According to DFT-PBEsol, ordered Ge₁.₅Si₁.₅N₄ [P6̄, #174] ((0001)-plane biaxial strain: +0.5%) has an electron effective mass of 0.36 electron masses. At the DFT-PBE level, CsInS3 [P21/c] shows an electron effective mass of 0.61 electron masses. At the DFT (LDA) level, ordered AlAs₀.₇₅P₀.₂₅ [P4̄3m, #215] shows an electron effective mass of 0.30 electron masses. At the optB88-vdW level, rock-salt CaS [Fm3̄m, #225] ((001)-plane biaxial strain: +1.5%) (remark: doubtful) shows an electron effective mass of 0.44 electron masses. According to DFT (LDA), YAlO3 [Imma] has an electron effective mass of 0.76 electron masses. At the DFT (LDA) level, ordered Mg₀.₄Zn₀.₆O [R3m, #160] shows an electron effective mass of 0.24 electron masses. According to DFT-PBE, ordered Ge₀.₅Si₀.₅O₂ [P321, #150] has an electron effective mass of 0.57 electron masses. At the DFT (r2SCAN) level, GaAlPSb [Pmm2, #25] shows an electron effective mass of 0.16 electron masses. At the DFT (LDA) level, Ba₂LaSbO₆ [R3̄, #148] ((0001)-plane biaxial strain: -1%) shows an electron effective mass of 0.65 electron masses. At the DFT-PBE level, LiCr2InF8 [I422] (-1.2% biaxial strain in the (001) plane) shows an electron effective mass of 0.73 electron masses. According to DFT (LDA), rhombohedral WS₂ (+2% strain along the [0001] axis, no transverse cell relaxation) has an electron effective mass of 0.51 electron masses. According to DFT-PBEsol, the tin zinc oxide Sn₅Zn₂O₇ [C2/m, #12] has an electron effective mass of 0.30 electron masses. According to revPBE+D3(BJ), MgGeO₃ [P4mm, #99] (at 1 GPa) has an electron effective mass of 0.25 electron masses. At the DFT-PBEsol level, Ga3PAs2 [Cc] (+1.5% biaxial strain in the (010) plane) shows an electron effective mass of 0.04 electron masses. According to DFT (LDA), defect chalcopyrite HgGa₂Se₄ (ε_[001] = -1.5%, uniaxial) has an electron effective mass of 0.10 electron masses. According to DFT-PBE, ordered Ge₂.₅Si₀.₅N₄ [R3̄m, #166] (biaxially strained by +3% in the (0001) plane, cell otherwise fixed) has an electron effective mass of 0.18 electron masses. At the DFT-PBEsol level, orthorhombic CsPbBr3 [Pnma] shows an electron effective mass of 0.60 electron masses. According to rev-vdW-DF2, NaAsF₄ [R3̄m, #166] (remark: doubtful) has an electron effective mass of 1.84 electron masses. At the optB88-vdW level, In₂GaAlS₅O [Cm, #8] (-3.6% strain along the [010] axis, no transverse cell relaxation) shows an electron effective mass of 0.19 electron masses. According to GLLB-SC, delafossite CuTaN2 [R-3m] (-0.8% biaxial strain in the (10-10) plane) (remark: doubtful) has an electron effective mass of 0.48 electron masses. At the DFT-PBE level, TlBiOSe [C2/m, #12] (remark: doubtful) shows an electron effective mass of 0.16 electron masses. According to DFT-PBEsol, Al₄P₃N [P4̄3m, #215] has an electron effective mass of 0.21 electron masses. According to GFN1-xTB (tight binding), GeSi₂N₄ [Cc, #9] ((001)-plane biaxial strain: -3%) has an electron effective mass of 0.71 electron masses. According to r2SCAN+D3(BJ), the bismuth bromide BiBr₃ [P6₃22, #182] (remark: doubtful: the result may have an error that comes from the set-up or the analysis) has an electron effective mass of 0.39 electron masses.